DFT results

We ran r²SCAN on VPt2Si3 in No. 26 (-2.4% biaxial strain in the (001) plane) and found that its maximum distance from Si to its first-shell neighbors is 2.870 Å and its lattice strain perpendicular to the (001) planes is 1.600 %.